Simulation summary

crystal, symmetry, case, theory, remark, substitution energy [eV]
ScAuGa, "P-6m2, No. 187", "Ga-site Si, 1 of 12 replaced", GAM, doubtful: it includes the strain energy of another functional's geometry, 0.06